| compound | system | theory | remark | result |
|---|---|---|---|---|
| a 3-atom Fe cluster on bare AlN(10-10) | lowest flat-lying form | r²SCAN+rVV10 | - | minimum Fe–Fe distance within the cluster 2.23 Å; shortest distance to a surface N atom 1.89 Å; q<sub>B</sub>(cluster) -0.02 e; net Hirshfeld spin moment of the cluster 9.9 Bohr magnetons; adhesion energy of the cluster to the support, without cluster relaxation energy (positive = attractive) 5.56 eV |
| Fe3 cluster adsorbed on monolayer MoSe<sub>2</sub> | most stable isomer lying flat on the surface | r²SCAN+rVV10 | the flat form isn't level | minimum Fe–Fe distance within the cluster 2.25 Å; shortest distance to a surface Se atom 2.33 Å; q<sub>B</sub>(cluster) 0.91 e; net Hirshfeld spin moment of the cluster 8.7 Bohr magnetons; adhesion energy of the cluster to the support, without cluster relaxation energy (positive = attractive) 2.29 eV |
| Fe_3 cluster on a 1T-PtSe<sub>2</sub> monolayer | minimum-energy piled-up or vertical arrangement | r²SCAN+rVV10 | - | minimum Fe–Fe distance within the cluster 2.29 Å; shortest distance to a surface Se atom 2.39 Å; q<sub>B</sub>(cluster) 1.41 e; net Hirshfeld spin moment of the cluster 9.5 Bohr magnetons; adhesion energy of the cluster to the support, without cluster relaxation energy (positive = attractive) 3.31 eV |